Computed values

Compound; Case; Theory; Remark; Lattice constant a [Å]; Lattice constant b [Å]; Lattice constant c [Å]; Volume per formula unit [Å³]; Largest deviation of a cell angle from 90° [degrees]
Gd/Ta co-substituted rutile TiO2 (1 Gd and 1 Ta per 8 f.u., each replacing one Ti); lowest arrangement found, stress-free, space group P1, the ideal rutile cell's axes a ≤ b; r2SCAN+rVV10; not checked against measurements; 4.697; 4.700; 3.045; 33.60; 2.0